DFT results

| Compound | System | Functional | Remark | Calculated mean energy of the majority-spin Bi s level in the gap (above the valence band edge) [eV] | Calculated bottom of the majority-spin Bi s level in the gap (above the valence band edge) [eV] | Calculated top of the majority-spin Bi s level in the gap (above the valence band edge) [eV] | Filling of the majority-spin Bi s level in the gap [%] | Share on Bi of the majority-spin Bi s level in the gap [%] |
|---|---|---|---|---|---|---|---|---|
| 4H-SiC (P63mc) with Bi on 2.08% of the Si sites (1.0×10²¹ cm⁻³) | periodic array of neutral dopants, site beside 4 C (quasi-cubic), at the undoped r2SCAN lattice, site symmetry 3m, no spin-orbit coupling | LAK on r²SCAN geometries | not checked against measurements; another form is close in energy, and other methods may prefer it | 2.69 | 2.26 | 2.88 | 87 | 32 |